Calculations on the reaction [C5HF6O2]* + HfCp(NMe2)3 → NMe2* + [C5HF6O2]Hf(C5H5)(NMe2)2 (HfCp(NMe2)3 = (cyclopentadienyl)tris(dimethylamido)hafnium) at a full inhibitor layer of hexafluoroacetylacetone (enol) (bound by Hhfac + NH2* → C5HO2F6* + NH3; 1.7 per nm²), less one molecule per cell, on NH$_2$/NH-terminated amorphous Si$_3$N$_4$ (4.3 NH$_2$/nm², 4.3 NH/nm²) (1.16 nm² cell, gas at 10 Pa) with transition-state theory on optB88-vdW//r2SCAN+rVV10 (remark: not checked against measurements; a higher saddle may lie on the way; from a constrained structure, not a true saddle; its edge-sharing tetrahedra may be unusually reactive; one patch of a glass that a learned potential made; other bonds change too; the slab has a lower form; with estimated vibrations) yield a log10 of the site-normalized net reaction rate in s⁻¹ at 150 °C, with competing channels neglected of -18.3, a log10 of the site-normalized net reaction rate in s⁻¹ at 250 °C, with competing channels neglected of -15.2 and a log10 of the site-normalized net reaction rate in s⁻¹ at 350 °C, with competing channels neglected of -13.4.
Calculations on a Ga atom (bonded to 4 O; 3.14 Å from the defect) at interstitial H (charge +1; as a hydroxyl; nearest metals In at 2.5 Å, In at 2.7 Å, Ga at 2.7 Å, Ga at 2.9 Å and In at 3.1 Å) in InGaZnO$_4$ (amorphous) with r2SCAN (remark: such values missed their lab check; a learned potential made the glass) yield a C_Q (e²qQ/h) of ⁷¹Ga of 12.4 MHz and an asymmetry η$_Q$ of the quadrupole coupling tensor of 0.83.
Calculations on Zn(C$_2$H$_5$)(hfac) on Ir(111) (hfac: hexafluoroacetylacetonate) with detailed balance with unit sticking on rev-vdW-DF2 (remark: this method missed its lab check on binding energies; some starts fell apart, so it may be short-lived) yield a log10 of the rate constant for desorption in s⁻¹ at 200 °C of -6.8, a log10 of the rate constant for desorption in s⁻¹ at 300 °C of -2.0 and a log10 of the rate constant for desorption in s⁻¹ at 400 °C of 1.3.
Calculations on TiO$_2$ (anatase) ((100) film at -2% biaxial strain, space group Imma, the ideal anatase cell's axes, single domain at 0 K and fixed strain) with PBEsol (remark: the same calculation in r2SCAN+rVV10 missed its lab check) yield a large-signal out-of-plane permittivity over ±1 MV/cm of 85.1, a through-thickness polarization induced by a 1 MV/cm field of 7.45 μC/cm2 and an out-of-plane energy storage density at 1 MV/cm of 3.65 J/cm³.
Calculations on H2O adsorbed on a full inhibitor layer of aniline (bound by aniline → C6H6N* + ½ H2; 1.9 per nm²) on bare Ru(0001) (1.57 nm² cell, gas at 10 Pa) with transition-state theory on r2SCAN+rVV10 (remark: this method missed its lab check on layers' densities and losses) yield a log10(equilibrium coverage) of the molecularly adsorbed species at 250 °C, as a fraction of sites and with reactions neglected of -3.3.
Calculations on an interstitial Fe atom in cubic diamond (carbon) (neutral, 2 unpaired electrons) with r2SCAN yield a nearest-neighbor Fe–C distance of 1.73 Å, a bond-stretching force constant k between Fe and its nearest C neighbor of 29.3 eV/Å², an iron–carbon separation for the 2nd to 3rd closest neighbouring carbon atoms of 1.79 Å, a Fe–C stretching force constant for the 2nd to 3rd nearest C atoms of 22.1 eV/Å², an iron–carbon separation for the 4th to 6th closest neighbouring carbon atoms of 1.84 Å and a Fe–C stretching force constant for the 4th to 6th nearest C atoms of 17.2 eV/Å².
Calculations on the gas-phase dissociative ionization e⁻ + Mo(C4H6) → Mo⁺ + 1,3-C4H6 + 2 e⁻ (ligand: butadiene) with CCSD(T)//ωB97X-D3(BJ) (remark: not checked against measurements; some of this molecule's thresholds have a large triples correction; a ground state's spin is unsure) yield a thermochemical threshold at 0 K of 8.25 eV.
With HSE06 on r2SCAN geometries, we obtain for an In atom (bonded to 6 O; 3.66 Å from the defect) at interstitial H (charge -1; as H on metal; nearest metals Zn at 1.7 Å, Zn at 1.7 Å, Zn at 2.9 Å, In at 2.9 Å and Zn at 3.1 Å) in amorphous In-Zn oxide (In:Zn = 1:3) (remark: such values missed their lab check, which had only other elements; a learned potential made the glass; usually not the lowest form at this charge) a C_Q (e²qQ/h) of ¹¹⁵In of 113 MHz.
With rev-vdW-DF2, we obtain for CH$_3$Cl adsorbed on the Al/Rh termination of RhAl(110) a nearest surface Rh distance from adsorbate Cl of 2.57 Å, a longest C–H bond in the adsorbed species of 1.10 Å and an intramolecular C–Cl bond length of the adsorbed species of 1.81 Å.
Calculations on BuNH2 adsorbed on amorphous SiO2 with 2.1 OSiMe3 and 2.1 OH per nm² (coverage 0.69 per nm², intact) with HSE06-D3//r2SCAN+rVV10 (remark: not checked against measurements; distant slab atoms move, so it may depend on the cell's size; one small patch, and a learned potential made the glass; the surface is metastable, as it has a lower form) yield a binding energy to the surface (negative if bound) of -0.96 eV.
Calculations on Al on free-standing pristine 1L 1H-WSe$_2$ under +6% biaxial strain (tensile) with HSE06+rVV10 on r2SCAN+rVV10 geometries (remark: the same calculation in r2SCAN+rVV10 missed its lab check) yield a binding energy at the most stable site, relative to the free atom (positive = bound) of 3.31 eV and a saddle-point energy for passing through, measured from the free-atom limit of -0.62 eV.
Calculations on the gas-phase dissociation Ru(OMe)2⁻ → Ru(OMe)⁻ + OCH3 with ωB97M-V//ωB97X-D3(BJ) (remark: not checked against measurements; a ground state's spin is unsure) yield a 0 K dissociation energy of 4.02 eV.
With ωB97X-D3(BJ), we obtain for gaseous AlCl2(dmp)⁺ (doublet, cation of: dichloro(3-dimethylaminopropyl)aluminium) a ZPVE of 4.696 eV.
With ωB97M-V//ωB97X-D3(BJ), we obtain for the gas-phase dissociation TaHF4⁺ (rearranged) → TaF4 + H⁺ (remark: not checked against measurements) a 0 K dissociation energy of 6.23 eV.
With r2SCAN, we obtain for a free-standing 0.98 nm diameter [110] nanowire of RuAl in Pm-3m (24 atoms per repeat, as Al12Ru12, 300 K, current along the wire, by projection on atomic spheres) (remark: magnetic here, unlike the bulk, perhaps spuriously) a fraction of the ballistic conductance carried by undercoordinated atoms of 91.0 %.
Calculations on KNa2 in P63/mmc (r2SCAN structure) with LAK + Boltzmann transport with a constant mean free path (remark: not checked against measurements; a lower, magnetic state may exist) yield a relative resistivity change in a transverse magnetic field (orbital effect, averaged over three axes, B times mean free path of 100 T nm) of 4.8 %, a relative resistivity change in a transverse magnetic field (orbital effect, averaged over three axes, B times mean free path of 1000 T nm) of 91 %, a three-axis-averaged longitudinal orbital magnetoresistance at Bλ = 100 T·nm of 2.4 % and a three-axis-averaged longitudinal orbital magnetoresistance at Bλ = 1000 T·nm of 33 %.
Calculations on the gas-phase dissociation GaH(OH)2 → GaH(OH) + OH with PBE0-D3(BJ)//ωB97X-D3(BJ) (remark: not checked against measurements) yield a bond dissociation energy D_0 of 4.31 eV.
With r2SCAN+rVV10, we obtain for Zr(NEtMe)4 adsorbed on Mo(110), with half a layer of O in threefold hollows (2×1) (coverage 0.55 per nm², intact) (remark: at best metastable, as a reacted form is lower in r2SCAN+rVV10) an adsorbate charge state from Bader charge analysis (net charge, electron gain negative) of 0.41 e and an adsorbate-induced work-function shift, Δφ of -1.17 eV.
Calculations on the (111) ISF in cadmium telluride (CdTe) in No. 216 (repeated every 53 Å) with r2SCAN (remark: not checked against measurements; a shift away from the gap comes only from the repetition) yield a theoretical BGN of -0.004 eV, a valence band edge shift with respect to the perfect crystal of 0.003 eV and a conduction-band-edge shift with respect to the defect-free crystal, ΔE$_{CBM}$ of 0.007 eV.
With HSE06-D3(BJ)//r2SCAN+rVV10, we obtain for the reaction SiH3CH3(g) → SiH3* + CH3* (dissociative adsorption; SiH3 goes to the Ge atom and CH3 to the Si atom) at neighbouring atoms of two dimers in one row (bare Si and bare Ge) on otherwise hydrogen-covered silicon (001)-(2×1) surface (2.36 nm² cell) (remark: r2SCAN+rVV10 missed its lab check on barriers) an activation energy from the adsorbed state of 1.09 eV, a ΔE$_{TS}$ with reactants at infinite separation as reference of 0.46 eV and a barrier for the reverse reaction of 2.95 eV.
With r2SCAN+rVV10, we obtain for the reaction Ru(tmm)(CO)3 → Ru(tmm)(CO)2* + CO* (Ru(tmm)(CO)3 = tricarbonyl(trimethylenemethane)ruthenium) at a full inhibitor layer of N,N-dimethylaniline (bound by PhNMe2 → C8H10N* + ½ H2; 2.2 per nm²), less one molecule per cell, on clean (100) surface of TiN (1.78 nm² cell) (remark: its electronic state is in doubt) a Bader partial charge on the reacting Ru atom in the transition-state structure of 0.70 e and a Bader partial charge on the reacting C atom in the transition-state structure of 0.74 e.
With r2SCAN, we obtain for a Ga atom (bonded to 4 O at 1.79 to 1.89 Å) in amorphous phase of In-Ga-Zn-O with 2:2:1 cation stoichiometry (defect-free, quenched sample 4) (remark: such values missed their lab check; a learned potential made the glass) a C_Q (e²qQ/h) of ⁷¹Ga of -12.7 MHz and an asymmetry η$_Q$ of the quadrupole coupling tensor of 0.47.
Calculations on an O atom (bonded to 4 In; 3.18 Å from the defect) at an O vacancy (charge 0; the missing O was bonded to 3 In; nearest metals In at 1.7 Å, In at 1.8 Å, In at 2.2 Å, In at 3.2 Å and Ga at 3.6 Å) in amorphous phase of In-Ga-Zn-O with 3:1:1 cation stoichiometry with LAK on r2SCAN geometries (remark: such values missed their lab check; a learned potential made the glass) yield a ¹⁷O NMR quadrupolar coupling parameter C_Q of 1.65 MHz.
Calculations on the thermal ALD process for CoAl with CoCl$_2$ as the first precursor and Al(C$_2$H$_5$)$_3$ as the second reactant on Al- and Co-co-terminated CoAl(110) (doses: 10 Pa for 2 s then 100 Pa for 10 s, with 5 s purges) with a mean-field microkinetic model on rev-vdW-DF2 (worse than guessing on published processes) (remark: this model missed its lab check; growth from the precursor alone may be false; by-products leave only because the model's crowding weakens their binding; self-limited growth, off the film's composition, with solid C favoured; growth may be false, as a reactant would probably just condense) yield a net areal density of Al atoms added per cycle at 100 °C of 0.23 atoms/nm² and a net areal density of Co atoms added per cycle at 100 °C of 8.3 atoms/nm².
Calculations on gaseous ZnCl2(OMe2)⁺ (doublet, cation of: dichloro(dimethyl ether)zinc) with ωB97X-D3(BJ) yield a ZPVE of 2.299 eV.
Calculations on calcium and hafnium co-doped GaN, hexagonal BN-like polymorph with planarity enforced, 8.33% and 8.33% of cation sites respectively (stress-free, one quasi-random Ga40Ca4Hf4N48 cell) with r2SCAN+rVV10 (remark: not checked against measurements) yield an a lattice parameter of 3.400 Å and a unit-cell parameter c of 4.665 Å.
Calculations on atomic H adsorbed on Si(100)-(2×1), with one Br on each dimer atom (coverage 0.85 per nm²) with HSE06-D3//r2SCAN+rVV10 (remark: not checked against measurements; a bond of the surface opens) yield a binding energy to the surface (negative if bound) of -1.19 eV and an E$_{ads}$ (vs. ½ H$_2$) of 1.08 eV.
Calculations on an O atom (bonded to 2 Ga and 2 Zn at 1.88 to 2.07 Å) in amorphous phase of In-Ga-Zn-O with 1:4:1 cation stoichiometry (defect-free, quenched sample 2) with r2SCAN with semicore states (remark: such values missed their lab check; a learned potential made the glass) yield a ¹⁷O NMR quadrupolar coupling parameter C_Q of -2.95 MHz.
Calculations on the reaction PH3(g) → PH2* + H* (dissociative adsorption; PH2 goes to the Ge atom and H to the P atom) at the two atoms of one dimer (bare Ge and bare P) on 2×1 reconstruction of the clean Ge(001) surface (2.56 nm² cell) with rev-vdW-DF2//r2SCAN+rVV10 (remark: r2SCAN+rVV10 missed its lab check on barriers; the adsorbed state is at another site) yield an activation energy from the adsorbed state of 0.93 eV.
With r2SCAN+rVV10, we obtain for Al$_{0.67}$Sc$_{0.33}$N in the zinc blende structure with zinc occupying 12.5% of the cation sites and compensating vacancies at 4.17% of the nitrogen sites (stress-free, one quasi-random Al26Sc16Zn6N46 cell) (remark: not checked against measurements) an a lattice parameter of 4.561 Å.
With RPBE on r2SCAN geometries, we obtain for substitutional Cu on the W site in amorphous WN (mean over sites) (remark: not checked against measurements; a learned potential made the glass; some hops differ from the host atom's; only 2 sites gave a value; sites were chosen for an easy hop of the host's atom) a dopant–vacancy pair binding energy, adjacent W vacancy, positive if attractive of -0.13 eV.
Calculations on SiIN(C(CH$_3$)(NCH$_3$))(CH$_3$)(a) fragmentation to SiN(C(CH$_3$)(NCH$_3$))(CH$_3$)(a) + I(a) on (111)-oriented NiSi$_2$ with a terminating layer of Si with r2SCAN+rVV10//rev-vdW-DF2 (remark: not checked against measurements) yield a ΔE$_{rxn}$ (species adsorbed separately) of -0.14 eV.